DFT results

When the reaction O-H* + Ru(tmm)(CO)3 → O-Ru(CO)3(tmm·H)* (Ru(tmm)(CO)3 = tricarbonyl(trimethylenemethane)ruthenium) at a full inhibitor layer of butyl(dimethylamino)dimethylsilane (bound by SiMe2(nBu)(NMe2) + H* → SiC6H15* + C2H7N; 2.1 per nm²) on OH-terminated amorphous SiO2 (4.1 OH nm⁻²) (in-plane cell area 1.45 nm²) is calculated with rev-vdW-DF2//r2SCAN+rVV10 (remark: not checked against measurements; from a constrained structure, not a true saddle; one patch of a glass that a learned potential made; the slab has a lower form), the transition-state energy (relative to the separated reactants) is 1.12 eV, the activation barrier (from the adsorbed state) is 1.51 eV and the shift of the transition-state energy by the inhibitor (inhibited less uninhibited surface, each at its best site) is 0.88 eV.